formula & case & method & remark & result \\
\hline
(-111)-oriented monoclinic HfO2 after surface hydroxylation (2.3 × 10¹⁴ terminal and 2.3 × 10¹⁴ bridging OH groups/cm²) & C atom (in C12H30HfN3; bonded to 2 H, N, C and Hf) of the adsorbed product of the step O-H* + Hf(NEt2)4 → O-Hf(NEt2)3* + HNEt2, coverage 0.76 per nm² & PBEsol ΔSCF on r2SCAN+rVV10 geometries & not checked against measurements; the product may have lower forms & core-level C 1s binding-energy shift (relative to C bonded to 2 H, N and C in gaseous Hf(NEt2)4) 0.04 eV \\
Si(100)-(2×1):H,OH with one of each on every dimer and all OH along the same edge of the row & C atom (in C2H4O2; bonded to 2 O and C, and to Si of the surface) of reacted acetic acid (inserted into a surface Si-Si bond), coverage 0.85 per nm² & PBEsol ΔSCF on r2SCAN+rVV10 geometries & not checked against measurements; other products may be lower & core-level C 1s binding-energy shift (relative to C bonded to 2 O and C in gaseous AcOH) -3.43 eV \\